Calculated properties

Q: What does SCAN+rVV10 give for In3GaSbPAs2 (Cm)?
A: The mixing energy relative to In3GaP2As2 and In3GaSb2As2 in the Cm structure is 30.47 meV/atom.